DFT results

polar Pca2₁ HfO₂ containing Eu on 18.8% of cation sites together with compensating O-site vacancies on 4.69% of O sites, stress-free, one quasi-random Hf26Eu6O61 cell by r2SCAN (remark: not checked against measurements; the polar phase is strongly distorted; a more distorted form of the stress-free polar phase is lower) → VRH bulk modulus 183 GPa, shear modulus (Voigt–Reuss–Hill average) 72 GPa